[TiF5(OH)]²⁻ anion in water, oct., spin mult. 1 by ωB97M-V/SMD//B3LYP-D4 with no outer waters => q_IAO(Ti) 1.63 e, mean partial charge per fluorine ligand in the intrinsic atomic orbital basis -0.62 e, sum of IAO atomic charges over the OH ligand -0.52 e, net atomic charge of the most positive H from IAO population analysis 0.384 e